DFT results

With transition-state theory on HSE06-D3(BJ)//r2SCAN+rVV10, we obtain for MoCl5 adsorbed on a full inhibitor layer of (dimethylamino)trimethylsilane (bound by SiMe3(NMe2) + H* → SiC3H9* + C2H7N; 2.5 per nm²) on amorphous HfO2 with 6.7 OH per nm² (1.19 nm² cell) (remark: not checked against measurements; one patch of a glass that a learned potential made; with estimated vibrations) an activation energy for molecular desorption from the Arrhenius equation at 400 °C of 0.80 eV, a 250 °C rate constant for desorption as the intact molecule, as log10(k/s⁻¹) of 8.8, a 400 °C rate constant for desorption as the intact molecule, as log10(k/s⁻¹) of 10.6 and a 550 °C rate constant for desorption as the intact molecule, as log10(k/s⁻¹) of 11.7.
With transition-state theory on r2SCAN+rVV10, we obtain for MoO2Cl2 adsorbed on a full inhibitor layer of butanal (bound by butanal → C4H7O* + ½ H2; 5.6 per nm²) on bare TiN(100) surface (1.78 nm² cell) (remark: not checked against measurements; it binds more strongly between the inhibitors; rates may be too high at low temperature; with estimated vibrations) an activation energy for molecular desorption from the Arrhenius equation at 400 °C of 0.45 eV, a log10(A$_{des}$ / s⁻¹) for molecular desorption at 400 °C of 16.4, a 250 °C rate constant for desorption as the intact molecule, as log10(k/s⁻¹) of 12.1 and a 400 °C rate constant for desorption as the intact molecule, as log10(k/s⁻¹) of 13.1.
With transition-state theory on r2SCAN+rVV10, we obtain for HfCl4 adsorbed on a full inhibitor layer of benzenethiol (bound by PhSH → C6H5* + S* + ½ H2; 1.9 per nm²), less one molecule per cell, on bare Ru(0001) (1.57 nm² cell) (remark: not checked against measurements; with estimated vibrations) an activation energy for molecular desorption from the Arrhenius equation at 250 °C of 2.77 eV, a log10(A$_{des}$ / s⁻¹) for molecular desorption at 250 °C of 17.6, a 150 °C rate constant for desorption as the intact molecule, as log10(k/s⁻¹) of -15.4, a 250 °C rate constant for desorption as the intact molecule, as log10(k/s⁻¹) of -9.1 and a 350 °C rate constant for desorption as the intact molecule, as log10(k/s⁻¹) of -4.8.
With transition-state theory on optB88-vdW//r2SCAN+rVV10, we obtain for TaCl5 adsorbed on a full inhibitor layer of (dimethylamino)trimethylsilane (bound by SiMe3(NMe2) → SiC5H14N* + ½ H2; 2.0 per nm²), less one molecule per cell, on bare W(110) (1.48 nm² cell) (remark: not checked against measurements; with estimated vibrations) an activation energy for molecular desorption from the Arrhenius equation at 400 °C of 4.48 eV, a 250 °C rate constant for desorption as the intact molecule, as log10(k/s⁻¹) of -25.3, a 400 °C rate constant for desorption as the intact molecule, as log10(k/s⁻¹) of -15.7 and a 550 °C rate constant for desorption as the intact molecule, as log10(k/s⁻¹) of -9.6.
Calculations on HfCl4 adsorbed on a full inhibitor layer of aniline (bound by aniline + OH* → C6H6N* + H2O; 3.6 per nm²), less one molecule per cell, on wurtzite-structure (B4) CoO(0001) with 5.7 bridging OH per nm², standing in for the native oxide of cobalt (1.40 nm² cell) with transition-state theory on rev-vdW-DF2//r2SCAN+rVV10 (remark: not checked against measurements; this method nearly closes the oxide's gap; with estimated vibrations) yield an activation energy for molecular desorption from the Arrhenius equation at 250 °C of 2.31 eV, a 150 °C rate constant for desorption as the intact molecule, as log10(k/s⁻¹) of -9.7, a 250 °C rate constant for desorption as the intact molecule, as log10(k/s⁻¹) of -4.4 and a 350 °C rate constant for desorption as the intact molecule, as log10(k/s⁻¹) of -0.8.
With transition-state theory on optB88-vdW//r2SCAN+rVV10, we obtain for dimethylbis(methylcyclopentadienyl)hafnium adsorbed on a-Al$_{2}$O$_{3}$ with an OH site density of 7.2 sites/nm² (2.22 nm² cell) (remark: not checked against measurements; includes a surface proton's move; one patch of a glass that a learned potential made; the slab has a lower form) an activation energy for molecular desorption from the Arrhenius equation at 250 °C of 1.08 eV, a 150 °C rate constant for desorption as the intact molecule, as log10(k/s⁻¹) of 5.1, a 250 °C rate constant for desorption as the intact molecule, as log10(k/s⁻¹) of 7.6, a 350 °C rate constant for desorption as the intact molecule, as log10(k/s⁻¹) of 9.2 and a 450 °C rate constant for desorption as the intact molecule, as log10(k/s⁻¹) of 10.4.
Calculations on tricarbonyl(1,3-cyclohexadiene)ruthenium adsorbed on a full inhibitor layer of acetic acid (bound by AcOH + OH* → C2H3O2* + H2O; 3.4 per nm²), less one molecule per cell, on a-SiO$_{2}$ with an OH site density of 4.1 sites/nm² (1.45 nm² cell) with transition-state theory on HSE06-D3(BJ)//r2SCAN+rVV10 (remark: not checked against measurements; one patch of a glass that a learned potential made; the slab has a lower form; with estimated vibrations) yield an activation energy for molecular desorption from the Arrhenius equation at 250 °C of 0.58 eV, a 150 °C rate constant for desorption as the intact molecule, as log10(k/s⁻¹) of 11.1 and a 250 °C rate constant for desorption as the intact molecule, as log10(k/s⁻¹) of 12.4.
Calculations on bis(tert-butylimido)bis(dimethylamido)molybdenum adsorbed on amorphous Si3N4 with 4.3 NH2 and 4.3 NH per nm² (2.33 nm² cell) with transition-state theory on rev-vdW-DF2//r2SCAN+rVV10 (remark: not checked against measurements; one patch of a glass that a learned potential made; the slab has a lower form) yield an activation energy for molecular desorption from the Arrhenius equation at 250 °C of 0.82 eV, a 150 °C rate constant for desorption as the intact molecule, as log10(k/s⁻¹) of 9.2, a 250 °C rate constant for desorption as the intact molecule, as log10(k/s⁻¹) of 11.1 and a 350 °C rate constant for desorption as the intact molecule, as log10(k/s⁻¹) of 12.3.
Calculations on p-toluidine adsorbed on Mo (110), bare (1.12 nm² cell) with transition-state theory on optB88-vdW//r2SCAN+rVV10 (remark: not checked against measurements) yield an activation energy for molecular desorption from the Arrhenius equation at 250 °C of 3.04 eV, a 150 °C rate constant for desorption as the intact molecule, as log10(k/s⁻¹) of -16.1, a 250 °C rate constant for desorption as the intact molecule, as log10(k/s⁻¹) of -9.2, a 350 °C rate constant for desorption as the intact molecule, as log10(k/s⁻¹) of -4.5 and a 450 °C rate constant for desorption as the intact molecule, as log10(k/s⁻¹) of -1.2.
Calculations on AsH3 adsorbed on clean Ge(100)-p(2×2) with buckled dimers (1.28 nm² cell) with transition-state theory on optB88-vdW//r2SCAN+rVV10 (remark: not checked against measurements) yield an activation energy for molecular desorption from the Arrhenius equation at 250 °C of 0.53 eV, a 150 °C rate constant for desorption as the intact molecule, as log10(k/s⁻¹) of 8.8, a 250 °C rate constant for desorption as the intact molecule, as log10(k/s⁻¹) of 10.1, a 350 °C rate constant for desorption as the intact molecule, as log10(k/s⁻¹) of 10.9 and a 450 °C rate constant for desorption as the intact molecule, as log10(k/s⁻¹) of 11.5.
With transition-state theory on rev-vdW-DF2//r2SCAN+rVV10, we obtain for HfI4 adsorbed on model native oxide of Mo: a-MoO$_{3}$, 4.1 OH nm⁻² (1.46 nm² cell) (remark: not checked against measurements; includes a rearrangement of the surface; one patch of a glass that a learned potential made) an activation energy for molecular desorption from the Arrhenius equation at 250 °C of 1.11 eV, a 150 °C rate constant for desorption as the intact molecule, as log10(k/s⁻¹) of 4.9, a 250 °C rate constant for desorption as the intact molecule, as log10(k/s⁻¹) of 7.5, a 350 °C rate constant for desorption as the intact molecule, as log10(k/s⁻¹) of 9.2 and a 450 °C rate constant for desorption as the intact molecule, as log10(k/s⁻¹) of 10.4.
Calculations on MoO2Cl2 adsorbed on a full inhibitor layer of butanethiol (bound by BuSH + OH* → C4H9S* + H2O; 2.7 per nm²), less one molecule per cell, on a-TiO$_{2}$ with an OH site density of 4.1 sites/nm² (1.46 nm² cell) with transition-state theory on r2SCAN+rVV10 (remark: not checked against measurements; one patch of a glass that a learned potential made; with estimated vibrations) yield an activation energy for molecular desorption from the Arrhenius equation at 400 °C of 1.51 eV, a log10(A$_{des}$ / s⁻¹) for molecular desorption at 400 °C of 17.9, a 250 °C rate constant for desorption as the intact molecule, as log10(k/s⁻¹) of 3.3, a 400 °C rate constant for desorption as the intact molecule, as log10(k/s⁻¹) of 6.6 and a 550 °C rate constant for desorption as the intact molecule, as log10(k/s⁻¹) of 8.6.
With transition-state theory on r2SCAN+rVV10, we obtain for tetrakis(dimethylamido)hafnium adsorbed on a full inhibitor layer of butanal (bound by butanal → C4H7O* + H*; 3.8 per nm²) on bare (001) face of TiSi$_{2}$ in the C54 structure (Strukturbericht notation) (1.57 nm² cell) (remark: not checked against measurements; the inhibitors move aside, over an unknown barrier; the slab has a lower form; with estimated vibrations) an activation energy for molecular desorption from the Arrhenius equation at 250 °C of 0.88 eV, a log10(A$_{des}$ / s⁻¹) for molecular desorption at 250 °C of 19.1, a 150 °C rate constant for desorption as the intact molecule, as log10(k/s⁻¹) of 8.6, a 250 °C rate constant for desorption as the intact molecule, as log10(k/s⁻¹) of 10.6 and a 350 °C rate constant for desorption as the intact molecule, as log10(k/s⁻¹) of 12.0.
Calculations on (dimethylamino)trimethylsilane adsorbed on Cu (111), bare (0.88 nm² cell) with transition-state theory on r2SCAN+rVV10 yield an activation energy for molecular desorption from the Arrhenius equation at 250 °C of 0.86 eV, a log10(A$_{des}$ / s⁻¹) for molecular desorption at 250 °C of 18.0, a 150 °C rate constant for desorption as the intact molecule, as log10(k/s⁻¹) of 7.8, a 250 °C rate constant for desorption as the intact molecule, as log10(k/s⁻¹) of 9.7, a 350 °C rate constant for desorption as the intact molecule, as log10(k/s⁻¹) of 11.0 and a 450 °C rate constant for desorption as the intact molecule, as log10(k/s⁻¹) of 12.0.